Computed values

We ran transition-state theory on r2SCAN+rVV10 on WOCl4 adsorbed on a full inhibitor layer of butanethiol (bound by BuSH → C4H9S* + ½ H2; 5.6 per nm²) on bare TiN(100) (1.78 nm² cell) (remark: not checked against measurements; the adsorbed precursor is ionized, so this holds only at about one per cell; the reference layer relaxed to a lower form; with estimated vibrations) and found that its Arrhenius activation energy of molecular desorption (400 °C) is 0.63 eV, its log10 of the prefactor of molecular desorption in s⁻¹ (400 °C) is 16.7, its log10 of the rate constant of molecular desorption in s⁻¹ (250 °C) is 10.6, its log10 of the rate constant of molecular desorption in s⁻¹ (400 °C) is 12.0 and its log10 of the rate constant of molecular desorption in s⁻¹ (550 °C) is 12.8.
When Si(NCO)4 adsorbed on a full inhibitor layer of (dimethylamino)trimethylsilane (bound by SiMe3(NMe2) + H* → SiC3H9* + C2H7N; 0.7 per nm²) on methylated a-SiO2 representing SiOCH, with surface densities of 2.8 nm⁻² for Si-CH3 and 1.4 nm⁻² for OH (supercell area of 1.45 nm²) is calculated with transition-state theory on rev-vdW-DF2//r2SCAN+rVV10 (remark: not checked against measurements; one patch of a glass that a learned potential made; the slab may have a lower form; with estimated vibrations), the Arrhenius activation energy of molecular desorption (250 °C) is 0.54 eV, the log10 of the rate constant of molecular desorption in s⁻¹ (150 °C) is 11.3 and the log10 of the rate constant of molecular desorption in s⁻¹ (250 °C) is 12.6.
When MoF6 adsorbed on Ru(10-10) (clean surface) (supercell area of 0.92 nm²) is calculated with transition-state theory on rev-vdW-DF2//r2SCAN+rVV10 (remark: this method missed its lab check on desorption; its electronic state is in doubt; r2SCAN+rVV10's magnetism here may be an artefact), the Arrhenius activation energy of molecular desorption (250 °C) is 2.66 eV, the log10 of the rate constant of molecular desorption in s⁻¹ (150 °C) is -14.1, the log10 of the rate constant of molecular desorption in s⁻¹ (250 °C) is -8.0, the log10 of the rate constant of molecular desorption in s⁻¹ (350 °C) is -3.9 and the log10 of the rate constant of molecular desorption in s⁻¹ (450 °C) is -1.0.
We ran transition-state theory on r2SCAN+rVV10 on tetrakis(dimethylamido)hafnium adsorbed on a full inhibitor layer of aniline (bound by aniline → C6H6N* + H*; 1.7 per nm²) on clean, unfunctionalized surface of amorphous HfO2 (supercell area of 1.19 nm²) (remark: not checked against measurements; one patch of a glass that a learned potential made; with estimated vibrations) and found that its Arrhenius activation energy of molecular desorption (250 °C) is 1.70 eV, its log10 of the prefactor of molecular desorption in s⁻¹ (250 °C) is 23.0, its log10 of the rate constant of molecular desorption in s⁻¹ (150 °C) is 2.8, its log10 of the rate constant of molecular desorption in s⁻¹ (250 °C) is 6.6 and its log10 of the rate constant of molecular desorption in s⁻¹ (350 °C) is 9.2.
We ran transition-state theory on r2SCAN+rVV10 on bis(cyclopentadienyl)dihydridomolybdenum adsorbed on a full inhibitor layer of aniline (bound by aniline → C6H6N* + ½ H2; 2.7 per nm²) on W(110) (clean surface) (supercell area of 1.48 nm²) (remark: not checked against measurements; with estimated vibrations) and found that its Arrhenius activation energy of molecular desorption (250 °C) is 0.80 eV, its log10 of the prefactor of molecular desorption in s⁻¹ (250 °C) is 17.0, its log10 of the rate constant of molecular desorption in s⁻¹ (150 °C) is 7.5, its log10 of the rate constant of molecular desorption in s⁻¹ (250 °C) is 9.4 and its log10 of the rate constant of molecular desorption in s⁻¹ (350 °C) is 10.6.
We ran transition-state theory on rev-vdW-DF2//r2SCAN+rVV10 on tricarbonyl(trimethylenemethane)ruthenium adsorbed on a full inhibitor layer of aniline (bound by aniline → aniline*; 1.3 per nm²) on Ir(111) (clean surface) (supercell area of 1.59 nm²) (remark: not checked against measurements; with estimated vibrations) and found that its Arrhenius activation energy of molecular desorption (250 °C) is 0.71 eV, its log10 of the rate constant of molecular desorption in s⁻¹ (150 °C) is 10.3, its log10 of the rate constant of molecular desorption in s⁻¹ (250 °C) is 12.0 and its log10 of the rate constant of molecular desorption in s⁻¹ (350 °C) is 13.1.
When dicarbonyl(cyclopentadienyl)cobalt adsorbed on a full inhibitor layer of acetylacetone (enol) (bound by Hacac → C5H7O2* + ½ H2; 2.7 per nm²) on Cu(111) (clean surface) (supercell area of 1.48 nm²) is calculated with transition-state theory on r2SCAN+rVV10 (remark: not checked against measurements; the inhibitors move aside, over an unknown barrier; with estimated vibrations), the Arrhenius activation energy of molecular desorption (250 °C) is 0.74 eV, the log10 of the prefactor of molecular desorption in s⁻¹ (250 °C) is 17.7, the log10 of the rate constant of molecular desorption in s⁻¹ (150 °C) is 8.8, the log10 of the rate constant of molecular desorption in s⁻¹ (250 °C) is 10.6 and the log10 of the rate constant of molecular desorption in s⁻¹ (350 °C) is 11.7.
We ran transition-state theory on HSE06-D3(BJ)//r2SCAN+rVV10 on (1,3-cyclohexadiene)(p-cymene)ruthenium adsorbed on hydroxylated monoclinic ZrO2(-111) with 4.5 bridging OH nm⁻² (supercell area of 1.33 nm²) (remark: not checked against measurements) and found that its Arrhenius activation energy of molecular desorption (250 °C) is 1.36 eV, its log10 of the rate constant of molecular desorption in s⁻¹ (150 °C) is 2.6, its log10 of the rate constant of molecular desorption in s⁻¹ (250 °C) is 5.7, its log10 of the rate constant of molecular desorption in s⁻¹ (350 °C) is 7.8 and its log10 of the rate constant of molecular desorption in s⁻¹ (450 °C) is 9.2.
When H2 adsorbed on amorphous Al2O3 with 7.2 OH per nm², carrying the product of O-H* + MoCp2H2 → O-MoH2(C5H5)* + CpH (supercell area of 1.11 nm²) is calculated with transition-state theory on r2SCAN+rVV10 (remark: not checked against measurements; one patch of a glass that a learned potential made; the slab has a lower form), the Arrhenius activation energy of molecular desorption (250 °C) is 0.01 eV, the log10 of the prefactor of molecular desorption in s⁻¹ (250 °C) is 12.8, the log10 of the rate constant of molecular desorption in s⁻¹ (150 °C) is 12.6, the log10 of the rate constant of molecular desorption in s⁻¹ (250 °C) is 12.7, the log10 of the rate constant of molecular desorption in s⁻¹ (350 °C) is 12.7 and the log10 of the rate constant of molecular desorption in s⁻¹ (450 °C) is 12.7.
We ran transition-state theory on rev-vdW-DF2//r2SCAN+rVV10 on trimethoxy(propyl)silane adsorbed on Co(0001) (clean surface) (supercell area of 1.47 nm²) (remark: this method missed its lab check on desorption) and found that its Arrhenius activation energy of molecular desorption (250 °C) is 1.08 eV, its log10 of the rate constant of molecular desorption in s⁻¹ (150 °C) is 6.9, its log10 of the rate constant of molecular desorption in s⁻¹ (250 °C) is 9.4, its log10 of the rate constant of molecular desorption in s⁻¹ (350 °C) is 11.1 and its log10 of the rate constant of molecular desorption in s⁻¹ (450 °C) is 12.3.
We ran transition-state theory on r2SCAN+rVV10 on H2 adsorbed on Cu2O(100), 5.6 bridging OH per nm², as native-oxide model for Cu, with O-MoOCl3* from MoOCl4 + O-H* → O-MoOCl3* + HCl (supercell area of 1.43 nm²) (remark: not checked against measurements; the precursor's own reaction is doubtful) and found that its Arrhenius activation energy of molecular desorption (250 °C) is 0.02 eV, its log10 of the prefactor of molecular desorption in s⁻¹ (250 °C) is 12.3, its log10 of the rate constant of molecular desorption in s⁻¹ (150 °C) is 12.1, its log10 of the rate constant of molecular desorption in s⁻¹ (250 °C) is 12.2, its log10 of the rate constant of molecular desorption in s⁻¹ (350 °C) is 12.2 and its log10 of the rate constant of molecular desorption in s⁻¹ (450 °C) is 12.2.
We ran transition-state theory on rev-vdW-DF2//r2SCAN+rVV10 on MoCl5 adsorbed on a full inhibitor layer of iodoethane (bound by EtI → C2H5* + I*; 2.6 per nm²), less one molecule per cell, on Mo(110) (clean surface) (supercell area of 1.54 nm²) (remark: not checked against measurements; the inhibitors move aside, over an unknown barrier; with estimated vibrations) and found that its Arrhenius activation energy of molecular desorption (400 °C) is 4.51 eV, its log10 of the rate constant of molecular desorption in s⁻¹ (250 °C) is -25.5, its log10 of the rate constant of molecular desorption in s⁻¹ (400 °C) is -15.7 and its log10 of the rate constant of molecular desorption in s⁻¹ (550 °C) is -9.6.